Calculated properties

one-shot HSE06 on r²SCAN+rVV10 orbitals and geometries gives a slab model of the cubic ZrO$_2$ (110) surface (Fm-3m, free-standing, 7 cation layers) (bare, held to its symmetry) (remark: not checked against measurements) a relative energy of the parent bulk polymorph, referenced to bulk monoclinic P21/c of 174.4 meV per cation. LDA on r²SCAN+rVV10 geometries gives an unsupported (110) nanosheet comprising 8 cationic layers of t-HfO$_2$ (P42/nmc) (indexed on a 3.6 × 3.6 × 5.2 Å cell, bare) (remark: not checked against measurements) a relative energy of the parent bulk polymorph, referenced to bulk monoclinic P21/c of 114.6 meV per cation. one-shot HSE06 on r²SCAN+rVV10 orbitals and geometries gives a free-standing (101) film of 8 cation layers cut from polar orthorhombic (Pca21) Hf0.5Zr0.5O2 (polar axis c, Hf and Zr in alternate planes, 1×2 cell, with 3 × (F⁻ added on the positive face and O replaced by F on the negative face) per 74 Å² cell) (remark: not checked against measurements) a relative energy of the parent bulk polymorph, referenced to bulk monoclinic P21/c of 66.1 meV per cation and an ionisation potential shift relative to the clean slab (measured from the bulk valence band maximum, averaged over the two faces) of 0.78 eV.